First-principles data

Task: estimate the GGA-PBEsol result for La-doped polar orthorhombic Hf0.5Zr0.5O2 (Pca2₁) with La on 6.25% of cation sites and charge-compensating vacancies on 1.56% of O sites ((001)-oriented film at -1% epitaxial strain, biaxial, one Hf15Zr15La2O63 special quasirandom structure, uniform switching in which polar layers become spacers and vice versa) (remark: not checked against measurements).
Answer: polarization switching barrier 52.6 meV per formula unit, reaction energy of polarization switching, E_final − E_initial, without dopant rearrangement 33.0 meV per formula unit and P_sp (half the switching charge along c) 49.9 μC/cm²